DFT results

NaZnP (P4/nmm, tetragonal) was studied in HSE06, where its calculated energy band gap equals 1.8 eV.
sodium monouranate (Na2UO4) (Cmmm, orthorhombic) was studied in HSE06, where its calculated energy band gap equals 4.0 eV.
Sr2MgH6 (P-3m1, trigonal) was studied in G0W0 with spin-orbit coupling, where its calculated energy band gap equals 4.9 eV.
Within HSE06, Tm2PtO2Se2Cl2 (P-3m1, trigonal) (remark: 4f levels left out) is found to have a calculated energy band gap of 2.0 eV.
Within PBE, Tc2BeB (Amm2, orthorhombic) is found to have a calculated energy band gap of 0.0 eV.
Within HSE06, RbGeBrF3 (P1, triclinic) is found to have a calculated energy band gap of 4.5 eV.
Within HSE06, Li2HCl3 (R-3m, rhombohedral) is found to have a calculated energy band gap of 7.2 eV.
Within r2SCAN, Au3Bi (Pm-3n) is found to have a calculated energy band gap of 0.0 eV.
phenacite-type lithium tungstate was studied in HSE06, where its calculated energy band gap equals 6.8 eV. Measurements on Li2WO4 (R-3) find an optical gap of 4.1 eV (direct allowed Tauc fit, UV-Vis Kubelka-Munk Tauc plot).
Within HSE06, RbBiHf2O6 (R3, rhombohedral) is found to have a calculated energy band gap of 4.8 eV.
Within r2SCAN, LiFeSe2 (I-42d, tetragonal) is found to have a calculated energy band gap of 1.1 eV.
K3Na5Ti4O12 (P1) was studied in HSE06, where its calculated energy band gap equals 5.5 eV.
cadmium orthosilicate (Cd2SiO4) (I-42m, tetragonal) was studied in DD-r2SCANH with spin-orbit coupling, where its calculated energy band gap equals 5.1 eV.
Na2Ta2O5 (P4_2/mmc, tetragonal) was studied in r2SCAN, where its calculated energy band gap equals 0.0 eV.
Within DD-RSH-CAM with spin-orbit coupling, Cd2SbP2Br (C2/c, monoclinic) is found to have a calculated energy band gap of 2.2 eV.
KLi2YF6 (Fm-3m) was studied in HSE06, where its calculated energy band gap equals 7.5 eV.
Within r2SCAN+D4, Li4AlH3O2 (R-3m, rhombohedral) is found to have a calculated energy band gap of 4.7 eV.
Cs3BeI5 (I4/mcm) was studied in HSE06, where its calculated energy band gap equals 4.8 eV.
Within PBE, KCaPt2P2 (P-6m2, hexagonal) is found to have a calculated energy band gap of 0.0 eV.
Within PBEsol, Au2Ga2Sb (I4/mmm) is found to have a calculated energy band gap of 0.0 eV.
NaCl-type mercury telluride was studied in r2SCAN+rVV10, where its calculated energy band gap equals 0.0 eV. In experiments on HgTe (F-43m), the band gap is 0.0 eV (300 K).
sodium tellurite (Na2TeO3) (Cc, monoclinic) was studied in GW (G0W0 from r2SCAN), where its calculated energy band gap equals 5.3 eV.
PaPtP (P-6m2, hexagonal) was studied in r2SCAN, where its calculated energy band gap equals 0.0 eV.
Ta2Pt2GaAl (R3m, rhombohedral) was studied in HSE06, where its calculated energy band gap equals 1.4 eV.